YPt2Ge2 (Cmme), Pb substituting for Ge (4-fold site), 1 in 12 by GGA-PBEsol → lattice constant a 5.826 Å, lattice constant b 5.763 Å, lattice constant c 10.94 Å, mean distance from the doped site to its 4 nearest neighbours 2.742 Å, change in volume per atom 1.550 %
FrCsAu6Se4 (C2/m) by GAM → mean electron effective mass 0.48 electron masses
Al2O7Si2 (No. 14), (0 1 0)-oriented surface, 4.7 Å thin film by N12-SX → electron affinity 2.51 eV
LaNiCuSi2, (100) film, about 8 Å thick (on the ordered crystal's own axes), with Zn for the outermost Cu by HISS+SOC → theoretical band gap 0.00 eV
Nb6RhAu (Pm-3) by vdW-DF-cx → density of states within about 0.4 eV of the Fermi level 1.028 states/eV per atom
SrMgGa4, (10-10) film, about 12 Å thick (on the ordered crystal's own axes), with Al for the outermost Ga by r²SCAN → work function 4.22 eV
Ga6Ti5V (No. 71) by GGA-PBEsol → elastic Debye temperature 465.7 K
AuIn (P63/mmc) by HSE03 → density of states within about 0.4 eV of the Fermi level 0.371 states/eV per atom
Mg6S5Se (No. 12) by r²SCAN → formation energy -1.65 eV per atom
As5Ga2In4P (No. 25), Sb at the As position (SbAs) (site 3 of 5), sublattice concentration 1/10 by GGA-PBEsol → substitution energy 0.50 eV
BiLa3O7 (No. 63), Ca at the La position (CaLa) (7-fold site), sublattice concentration 1/12 by HSE → theoretical widest gap near the Fermi level 1.651 eV, theoretical gap between filled and empty levels 1.651 eV, net spin moment of the cell 1 μB, largest spin moment on one atom 0.817 μB
Ge6Mo2W (No. 71), (0 1 0)-oriented surface, 16.4 Å thin film by HSE → theoretical band gap 0.00 eV
Co4Sc3Ta (No. 123), Pt at the Co position (PtCo) (8-fold site), sublattice concentration 1/16 by GGA-PBEsol (remark: doubtful) → density of states within about 0.4 eV of the Fermi level 0.758 states/eV per atom, net spin moment of the cell 6.186 μB, largest spin moment on one atom 0.678 μB
Pt4S5Se5Zr (No. 8), Bi at the Se position (BiSe) (site 2 of 5), with 20% bismuth by r2SCAN+D3(BJ) → theoretical widest gap near the Fermi level 0.201 eV, theoretical gap between filled and empty levels 0.000 eV
CuMgRhSn (No. 216), In at the Sn position (InSn), with 25% indium by rev-vdW-DF2 (remark: doubtful) → density of states within about 0.4 eV of the Fermi level 0.452 states/eV per atom
Bi4SeY5 (No. 87), (1 1 0)-oriented surface, 20.6 Å thin film by r²SCAN → work function 3.67 eV